optB88-vdW gives the (100) surface plane of BaNiGe (barium nickel germanide) in Pnma, orthorhombic (5.9 Å film) (remark: doubtful: it includes the strain energy of another functional's geometry) a specific surface energy of 0.71 J/m^2.
DFT-LDA predicts that the (110) surface plane of Ca-Hf-Zn compound CaHf4Zn5 in P4/mmm, tetragonal (9.4 Å film) (remark: doubtful: it includes the strain energy of another functional's geometry) has a specific surface energy of 1.90 J/m^2.
hybrid DFT (HSE06) gives the (11-20) surface of InGa2B2Sb5 in R3m (8.2 Å film) (remark: doubtful: it includes the strain energy of another functional's geometry) a specific surface energy of 0.33 J/m^2.
HISS+SOC gives the (10-11) surface plane of RaCd2Sb2 (radium cadmium antimonide) in P-3m1, trigonal (11.1 Å film) (remark: doubtful: it includes the strain energy of another functional's geometry) a specific surface energy of 0.29 J/m^2.
PET-OMat-S (machine-learned potential) gives the (101) surface plane of Sr3Ti2O6 (strontium titanium oxide) in I4/mmm, tetragonal (11.5 Å film) a specific surface energy of 0.72 J/m^2.
r2SCAN+rVV10 gives a μ-phase Ta6Ni7(10-11) slab (4.1 Å film) a specific surface energy of 3.26 J/m^2.
mBEEF gives the (100) surface plane of Zr-Mn-Pt compound ZrMnPt2 in I4/mmm, tetragonal (10.0 Å film) (remark: doubtful: it includes the strain energy of another functional's geometry) a specific surface energy of 1.77 J/m^2.
r2SCAN+D3(BJ)-ATM+SOC predicts that the (010) surface of CuHgInTe3 in Cm (4.4 Å film) (remark: doubtful: it includes the strain energy of another functional's geometry) has a specific surface energy of 0.32 J/m^2.
hybrid DFT (HSE06) gives the (100) surface plane of In-Sn-Bi compound InSnBi in I4mm, tetragonal (9.0 Å film) (remark: doubtful: it includes the strain energy of another functional's geometry) a specific surface energy of 0.37 J/m^2.
hybrid DFT (HSE06) gives a L12 FePd3(311) slab (5.8 Å film) (remark: doubtful: it includes the strain energy of another functional's geometry) a specific surface energy of 1.63 J/m^2.
DFT-LDA gives the (110) surface plane of Pd-Au-Ag compound Pd2Au2Ag3 in C2/m, monoclinic (7.3 Å film) (remark: doubtful: it includes the strain energy of another functional's geometry) a specific surface energy of 1.73 J/m^2.
DFT (r2SCAN) gives the (11-20) surface plane of ScTaN2 (scandium tantalum nitride) in P6_3/mmc, hexagonal (4.6 Å film) a specific surface energy of 2.95 J/m^2.
EAM (force field) gives the (11-20) surface of Co3NiCu2 in P-6m2 (3.7 Å film) a specific surface energy of 2.07 J/m^2.
optB88-vdW predicts that the (110) surface plane of Nb-In compound Nb8In in I4/mmm, tetragonal (20.8 Å film) (remark: doubtful: it includes the strain energy of another functional's geometry) has a specific surface energy of 2.59 J/m^2.
PET-MAD-S 1.6 (machine-learned potential) gives the (11-20) surface plane of SrCuAs (strontium copper arsenide) in P6_3/mmc, hexagonal (6.3 Å film) a specific surface energy of 1.01 J/m^2.
MACE-MPA-0 (machine-learned potential) gives the (100) surface of Y3CuO in Cmcm (7.1 Å film) a specific surface energy of 0.95 J/m^2.